Simulation summary

Ti3NbSi8 (space group Cm) | MACE-MPA-0 (machine-learned potential) | G_VRH: 96.39 GPa | Hill-averaged Young's modulus: 238.9 GPa | maximum zone-centre phonon frequency ω_max of the modelled cell: 392.9 cm-1 | mixing energy relative to NbSi2 and TiSi2 in the Cmcm structure: -8.837 meV atom⁻¹ | Poisson's ratio (Hill): 0.239 | polycrystalline longitudinal sound velocity: 7.988 km/s
PtNiCuAl3 (space group P3m1), +1.2% uniaxial strain along [1-100] | HSE06 hybrid DFT | density of states N(E) averaged over approximately EF ± 0.2 eV: 0.189 states/eV per atom | applied uniaxial stress (σ > 0 for tension): 1.881 GPa
Hf3Ni2IrCu3Al3 (space group Imm2) | r2SCAN meta-GGA | ρ_calc: 10.63 g/cm3 | average distance from each atom to its closest neighbor: 2.617 Å | lattice constant a: 4.355 Å | cell length b: 13.00 Å | unit-cell parameter c: 6.161 Å | average distance between Ir and its 8 nearest neighbours: 2.701 Å
ordered Cs0.6Li0.4I (space group Imm2) | LAK (remark: doubtful: it includes the strain energy of another functional's geometry) | heat of formation: -1.74 eV/atom
ZrPdAg (space group I4mm) | PET-OMAD-S (machine-learned potential) | heat of formation: -0.48 eV/atom
RbKGaF5 (space group Pmmm) | DFT (PBEsol) (remark: without LO-TO splitting) | maximum zone-center phonon frequency (no LO-TO splitting): 507 cm-1
H2HgNCl (space group Pmma), uniaxial [010] strain of +0.5% | HSE06+D3 | computed E_gap: 3.86 eV
Ag2CdSiS4 (space group I-42m) | DFT (PBEsol) | me*: 0.17 m0
HfTiCo2W2 (space group Imm2) | r²SCAN+rVV10 | heat of formation: -0.03 eV/atom
Ag2Zn3 (space group R-3m) | DFT (PBEsol) | volume: 14.9 Å³ per atom
MgSn2O5 (space group Cmcm) | rigid-ion Morse (force field) | volume: 13.0 Å³ per atom
Cs2MgPbSe3S (space group Cm) | r2SCAN meta-GGA | directionally averaged hole effective mass (harmonic mean): 0.698 m0 | maximum zone-centre phonon frequency ω_max of the modelled cell: 303.0 cm-1 | mixing energy relative to Cs2MgPbSe4 and Cs2MgPbS4 in the I-42m structure: 1.997 meV atom⁻¹
Co5Ni (space group P4/mmm) | r²SCAN+rVV10 | density of states N(E) averaged over approximately EF ± 0.2 eV: 0.758 states/eV per atom | spin polarisation near the Fermi level: -65.22 % | maximum site-projected spin moment: 1.953 μ_B
CaPdCuGe2 (space group I-4m2) | DFT (PBEsol) | elastic stiffness c33: 151.1 GPa | elastic stiffness c44: 35.01 GPa | direction-averaged ωp: 5.685 eV | bare in-plane plasma frequency ωp,ab: 5.268 eV | bare c-axis plasma frequency ωp,c: 6.438 eV | ρ0λ averaged over transport directions: 11.24 10⁻¹⁶ Ω m²
Pt2NiGe (space group Fmmm) | r2SCAN meta-GGA | volume: 13.9 Å³ per atom
GeSi3 (space group P2/m) | HSE06 hybrid DFT | computed E_gap: 0.75 eV